Simulation summary

Crystal & Symmetry & Method & Result \\
\hline
Sr2YTaO6 & I4/m & r2SCAN shifted to the HSE06 gap & ordinary index n$_o$ at 589 nm (E ⊥ c) 1.99; refractive index n$_c$ at 589 nm 2.01 \\
Y2Se3 & P21/m & r2SCAN+rVV10 shifted to the HSE06 gap & principal refractive index at 589 nm (axis inclined 35° to c) 2.61; refractive index at 589 nm for light polarized at 45° to a 2.72; n$_b$(589 nm) 2.77 \\
Rb$_2$IClF$_6$ & P1, no. 1 & r2SCAN shifted to the HSE06 gap & refractive index at 589 nm for light polarized at 25° to a 1.60; principal refractive index at 589 nm (axis inclined 27° to c) 1.63; index of refraction at 589 nm along a principal axis tilted 45° from b 1.69 \\
Na2YPuO6 & R3 & r2SCAN shifted to the HSE06 gap & ordinary index n$_o$ at 589 nm (E ⊥ c) 2.24; refractive index n$_c$ at 589 nm 2.25 \\
CsBePO$_4$ & Pnma, no. 62 & r2SCAN shifted to the HSE06 gap & refractive index at 589 nm for light polarized along a 1.63; n$_b$(589 nm) 1.62; refractive index n$_c$ at 589 nm 1.62 \\
CsBaNbO$_4$ & P2$_1$/m, no. 11 & r2SCAN+rVV10 shifted to the HSE06 gap & n$_b$(589 nm) 1.75; n(589 nm, E ⊥ ab) 1.76; refractive index at 589 nm for light polarized along a 1.81 \\
Cs$_2$Ce$_2$S$_5$ & Cmce, no. 64 & r2SCAN+rVV10 shifted to the HSE06 gap & refractive index at 589 nm for light polarized along a 2.65; n$_b$(589 nm) 3.03; refractive index n$_c$ at 589 nm 3.13 \\
Ca$_6$N$_3$H$_2$I & P$\bar{3}$m1, no. 164 & r2SCAN shifted to the HSE06 gap & ordinary index n$_o$ at 589 nm (E ⊥ c) 2.29; refractive index n$_c$ at 589 nm 2.39 \\
Cu$_3$ScO$_6$ & Cmmm, no. 65 & r2SCAN shifted to the HSE06 gap & refractive index at 589 nm for light polarized along a 3.87; n$_b$(589 nm) 4.16; refractive index n$_c$ at 589 nm 4.09 \\
NaLi2CeBr6 & R3 & r2SCAN+U shifted to the HSE06 gap & ordinary index n$_o$ at 589 nm (E ⊥ c) 1.72; refractive index n$_c$ at 589 nm 1.71 \\
Li2EuGeSeS3 & Cm & r2SCAN shifted to the HSE06 gap & refractive index at 589 nm for light polarized at 4° to a 2.36; n$_b$(589 nm) 2.38; refractive index (589 nm, nearly ⊥ ab plane) 2.44 \\
K3YU2O9 & P-3m1 & r2SCAN shifted to the HSE06 gap & ordinary index n$_o$ at 589 nm (E ⊥ c) 2.03; refractive index n$_c$ at 589 nm 2.04 \\
Cu$_2$CdSnSe$_2$S$_2$ & Fmm2, no. 42 & r2SCAN shifted to the HSE06 gap & refractive index at 589 nm for light polarized along a 3.25; n$_b$(589 nm) 3.17; refractive index n$_c$ at 589 nm 3.49 \\
AcBeGeH & P3m1 & r2SCAN shifted to the HSE06 gap & ordinary index n$_o$ at 589 nm (E ⊥ c) 5.28; refractive index n$_c$ at 589 nm 4.07 \\
Bi$_3$B$_7$O$_{12}$ & P$\bar{1}$, no. 2 & r2SCAN shifted to the HSE06 gap + SOC & index of refraction at 589 nm along a principal axis tilted 43° from b 1.49; refractive index at 589 nm for light polarized at 36° to a 2.03; index of refraction at 589 nm along a principal axis tilted 47° from b 2.70 \\
Bi2CdO6 & P321 & r2SCAN shifted to the HSE06 gap & ordinary index n$_o$ at 589 nm (E ⊥ c) 2.58; refractive index n$_c$ at 589 nm 2.39 \\
K2HgF5 & C2/c & r2SCAN shifted to the HSE06 gap & principal refractive index at 589 nm (axis inclined 4° to c) 1.39; index of refraction at 589 nm approximately perpendicular to the bc-plane 1.79; refractive index n for 589 nm light polarised nearly perpendicular to (010) 1.96 \\
Ca$_4$MnN$_4$ & Pnma, no. 62 & r2SCAN shifted to the HSE06 gap & refractive index at 589 nm for light polarized along a 2.87; n$_b$(589 nm) 2.48; refractive index n$_c$ at 589 nm 3.26 \\
Re$_4$O$_9$Cl$_8$ & P$\bar{1}$, no. 2 & r2SCAN+rVV10 shifted to the HSE06 gap & principal refractive index at 589 nm (axis inclined 31° to c) 1.06; refractive index at 589 nm for light polarized at 51° to a 2.10; index of refraction at 589 nm along a principal axis tilted 37° from b 2.21 \\
Rb$_2$SeF$_6$ & P$\bar{3}$m1, no. 164 & r2SCAN shifted to the HSE06 gap & ordinary index n$_o$ at 589 nm (E ⊥ c) 1.66; refractive index n$_c$ at 589 nm 1.64 \\
InTaO$_4$ & Cmmm, no. 65 & r2SCAN shifted to the HSE06 gap & refractive index at 589 nm for light polarized along a 2.16; n$_b$(589 nm) 1.98; refractive index n$_c$ at 589 nm 2.19 \\
inverse spinel Mg$_2$SnO$_4$ & Imma, no. 74 & r2SCAN shifted to the HSE06 gap & refractive index at 589 nm for light polarized along a 1.76; n$_b$(589 nm) 1.80; refractive index n$_c$ at 589 nm 1.81 \\
C7H17Br2MnNO4 & P21 & r2SCAN+rVV10 shifted to the HSE06 gap & refractive index at 589 nm for light polarized at 12° to a 1.62; principal refractive index at 589 nm (axis inclined 13° to c) 1.65; n$_b$(589 nm) 1.65 \\
BaAu$_2$GeSe$_2$S$_2$ & C2, no. 5 & r2SCAN+rVV10 shifted to the HSE06 gap & index of refraction at 589 nm approximately perpendicular to the bc-plane 2.76; n$_b$(589 nm) 2.95; principal refractive index at 589 nm (axis inclined 5° to c) 3.00 \\
TlAc2OsO8 & P-1 & r2SCAN shifted to the HSE06 gap & refractive index at 589 nm for light polarized at 27° to a 2.17; principal refractive index at 589 nm (axis inclined 11° to c) 2.49; index of refraction at 589 nm along a principal axis tilted 32° from b 2.91 \\
SrZn(AsO$_4$)(OH) & P2$_1$2$_1$2$_1$, no. 19 & r2SCAN shifted to the HSE06 gap & refractive index at 589 nm for light polarized along a 1.77; n$_b$(589 nm) 1.76; refractive index n$_c$ at 589 nm 1.78 \\
RbLiBiF$_6$ & P$\bar{3}$1c, no. 163 & r2SCAN shifted to the HSE06 gap & ordinary index n$_o$ at 589 nm (E ⊥ c) 1.56; refractive index n$_c$ at 589 nm 1.53 \\
TlYP$_2$S$_6$ & P2$_1$, no. 4 & r2SCAN shifted to the HSE06 gap & n$_b$(589 nm) 2.52; refractive index at 589 nm for light polarized at 38° to a 2.56; principal refractive index at 589 nm (axis inclined 41° to c) 2.61 \\
VSe$_2$ & P$\bar{6}$m2, no. 187 & r2SCAN+rVV10 shifted to the HSE06 gap & ordinary index n$_o$ at 589 nm (E ⊥ c) 4.31; refractive index n$_c$ at 589 nm 3.71 \\
RbGeAs & R3m, no. 160 & r2SCAN+rVV10 shifted to the HSE06 gap & ordinary index n$_o$ at 589 nm (E ⊥ c) 4.01; refractive index n$_c$ at 589 nm 2.77 \\
K$_3$LiPu$_2$Se$_6$ & C2/m, no. 12 & r2SCAN+rVV10 shifted to the HSE06 gap & n(589 nm, E ⊥ ab) 2.36; n$_b$(589 nm) 3.17; refractive index at 589 nm for light polarized along a 3.19 \\
Li$_2$EuHfF$_8$ & I$\bar{4}$, no. 82 & r2SCAN shifted to the HSE06 gap & ordinary index n$_o$ at 589 nm (E ⊥ c) 1.54; refractive index n$_c$ at 589 nm 1.57 \\